Calculated properties

## hydroxylated (101) face of α-cristobalite SiO2 with 4.9 OH nm⁻² present as single silanols, band of the C-H stretch of CH bonded to two C and Ru (mixed with the antisymmetric C-H stretch of CH3 bonded to C; one mode per cell) at the reacting site after the step O-H* + Ru(EtCp)(dmpd) → O-Ru(dmpd)* + EtCpH (dmpd = 2,4-dimethylpentadienyl), 1.6 nm² cell
rev-vdW-DF2 results
remark: such values missed their lab check in r2SCAN+rVV10; the product may have lower forms
ω_harm: 3030 1/cm

## cubic Y2O3 (Ia-3, no. 206), Zr-F pair (Zr(Y)–F(O)), charge -1, spin 1/2, on the Y site with 6 O at a mean 2.28 Å, about C1 symmetry, nucleus: O with 4 Y at 2.23 to 2.28 Å, 4.06 Å from the atom with the most spin
r²SCAN on HSE06 geometries results
remark: in a test radical the isotropic part was over 25% off the all-electron value
isotropic ¹⁷O HFCC: -16.1 MHz
anisotropic part b of the ¹⁷O hyperfine interaction (A∥ = a_iso + 2b): -3.68 MHz

## reaction Si2H6* → 2 SiH3* on Si-terminated tetragonal WSi2(112) precovered with 14.5 Si per nm², 1.24 nm² cell
rev-vdW-DF2 results
remark: this method missed its lab check on clean surfaces' barriers; the surface itself rearranges; the layer rearranges into a lower form than its reference; the search may have missed a lower arrangement of the layer
activation barrier for the back reaction starting from separately adsorbed products: 2.60 eV

## amorphous Ga-Zn oxide (Ga:Zn = 2:1), O atom (bonded to 2 Ga and 1 Zn at 1.81 to 1.95 Å), defect-free, quenched sample 6
LAK on r²SCAN geometries results
remark: such values missed their lab check; a learned potential made the glass
oxygen-17 quadrupolar coupling C_Q: 5.10 MHz

## single Ti adatom on monolayer h-BN under 3% of biaxial tension
transition-state theory on PBEsol with r²SCAN+rVV10's prefactor results
remark: the same calculation in r2SCAN+rVV10 missed its lab check on barriers; a closer site of lower spin may have been missed
single-path hopping rate in the most favourable direction at 25 °C: 3.1e+07 s⁻¹
single-path hopping rate in the most favourable direction at 100 °C: 3.5e+08 s⁻¹
single-path hopping rate in the most favourable direction at 250 °C: 5.4e+09 s⁻¹
single-path hopping rate in the most favourable direction at 400 °C: 2.5e+10 s⁻¹

## ordered Mg0.25Zn0.75Se (P-43m, no. 215), As replacing Mg, an ordered alloy
DD-RSH-CAM results
trap level E_t − E_v (3+/2+): 0.38 eV
trap depth E_c − E_t (3+/2+): 2.99 eV
trap level E_t − E_v (2+/+): 0.76 eV
trap depth E_c − E_t (2+/+): 2.61 eV
trap level E_t − E_v (+/0): 2.25 eV
trap depth E_c − E_t (+/0): 1.12 eV

## cassiterite (SnO2), In replacing Sn, charge +1, spin 1, about C2v symmetry, nucleus: Sn with 6 O at 2.04 to 2.07 Å, 4.76 Å from the atom with the most spin, mean of 2 alike
r²SCAN on HSE06 geometries results
remark: the isotropic part lacks core polarization
isotropic ¹¹⁹Sn hyperfine coupling constant A_iso: 9.64 MHz
anisotropic ¹¹⁹Sn hyperfine coupling constant b (A∥ = a + 2b): 0.17 MHz

## (110) diamond surface with H coverage, neutral Si atom on C's site, 1.07 nm² cell
r²SCAN+rVV10 results
remark: this method missed its lab check
ΔE_seg, 5th atomic layer → surface layer (< 0 if favourable): -2.03 eV
segregation energy, atomic layer 5 → atomic layer 2 (negative values favor segregation): -0.81 eV
energy change on moving the solute from the fifth to the third atomic layer (negative if favourable): -0.19 eV
energy change on moving the substituent from the fifth atomic layer to the fourth (negative if favourable): -0.04 eV